DFT results

CaCo2O6 (P-31m), +1.5% uniaxial strain along [11-20]
functional: PET-OMat-S (machine-learned potential)
lowest ω_opt(Γ) (< 0 if imaginary): 168.1 1/cm

Pd2Cu3In3 (P-62m)
functional: DFT-PBEsol
bulk modulus B_0: 121 GPa

intermetallic SrMgAuAg (R3m)
functional: DFT-PBEsol
remark: without LO-TO splitting
ω_max(Γ): 263 1/cm

ordered HgSn0.5Si0.5P2 (I-4)
functional: r2SCAN+SOC
calculated E_g: 0.80 eV

MgCd3Te4 (Amm2)
functional: LC-ωPBE
calculated E_g: 6.56 eV

B2PSb (R3m), +4.5% biaxial strain parallel to (0001)
functional: DFT (r2SCAN)
remark: doubtful: two programs disagree under PBEsol
κ_lat ⊥ c at 300 K: 56.64 W m-1 K-1

Ag2BInS4 (I-4), ε_biax = +3% in the (001) plane, all other strains zero
functional: DFT-PBEsol
lowest ω_opt(Γ) (< 0 if imaginary): 33.50 1/cm

intermetallic YScAu2Ga2 (P-3m1), in the YScCu2Ga2 lattice
functional: r2SCAN+SOC
calculated E_g: 0.00 eV

S7SeSn3Zr (P3m1), [11-20]–[1-100] shear strain: +2.25%
functional: AK13
calculated E_g: 1.15 eV

intermetallic ScPd2ZnGa2 (P-3m1), in the ScPd2AgGa2 lattice
functional: hybrid DFT (HSE06)
calculated E_g: 0.00 eV

SnPtTe4 (tin platinum telluride) (Imma)
functional: DFT (r2SCAN)
bulk modulus B_0: 30 GPa

Cu2S2Se2SnZn (Pmn2_1)
functional: r2SCAN0
mixing energy relative to Cu2ZnSnS4 and Cu2ZnSnSe4 in the Pmn21 structure: 9.907 meV/atom

CdSeTe2Zn2 (P2)
functional: SCAN+rVV10
average electron effective mass: 0.07 m0

FH3K4 (I4/mmm), pressure: 3 GPa
functional: DFT (r2SCAN)
average volume per atom: 18.8 Å^3/atom

ScTaO4 (C2/m)
functional: BLYP
average volume per atom: 14.3 Å^3/atom

intermetallic Rh2ZnAl (P4/mmm)
functional: DFT-PBEsol
single-crystal elastic constant C13: 151.4 GPa
single-crystal elastic constant C33: 312.3 GPa
single-crystal elastic constant C44: 120.5 GPa
Poisson's ratio (Hill): 0.284
longitudinal wave speed c_L in a polycrystal: 6.055 km/s
aggregate shear-wave velocity V_S: 3.323 km/s

InGaSSe (R3m)
functional: optB88-vdW
remark: doubtful: it includes the strain energy of another functional's geometry
formation energy from the elements: -0.58 eV per atom

Br2PtTe (P2_1/m)
functional: r2SCAN+rVV10
crystallographic density D_x: 7.000 g/cm^3
mean nearest-neighbor separation: 2.591 angstrom
unit cell dimension a: 7.659 angstrom
unit cell dimension b: 3.787 angstrom
cell length c: 8.489 angstrom
angle between the a and c axes of the conventional cell: 111.6 °

BeHg2ZnTe4 (beryllium mercury zinc telluride) (R3m)
functional: hybrid DFT (HSE06)
calculated E_g: 0.84 eV

NaSnH (sodium tin hydride) (P2_1/m)
functional: HISS+SOC
average volume per atom: 21.8 Å^3/atom

BaRh2P2 (barium rhodium phosphide) (I4/mmm)
functional: TM
formation energy from the elements: -0.99 eV per atom

KCa2Cd2As3 (potassium calcium cadmium arsenide) (R-3m)
functional: SevenNet-l3i5 (machine-learned potential)
formation energy from the elements: -0.70 eV per atom

AgZn2GaSe4 (I-42m)
functional: DFT (r2SCAN)
average volume per atom: 23.8 Å^3/atom

ScAgW2O8 (scandium silver tungsten oxide) (I-4m2), pressure: 7.5 GPa
functional: DFT-PBEsol
remark: doubtful
mean electronic dielectric constant ε_∞: 4.887
isotropically averaged refractive index n(λ → ∞): 2.211